InGa2AlAs4 in Cm was studied in DFT-PBE, where its mean As-site bond distance (CN = 4) equals 2.537 Å.

Within DFT-PBE, AsAl2BN4 in Pm is found to have a mean As-site bond distance (CN = 4) of 2.065 Å.

AlIn2AsSb2 in Cm was studied in DFT-PBEsol, where its mean As-site bond distance (CN = 4) equals 2.608 Å.

Sn2As2O7 in P21/c was studied in DFT-PBEsol, where its mean As-site bond distance (CN = 4) equals 1.708 Å.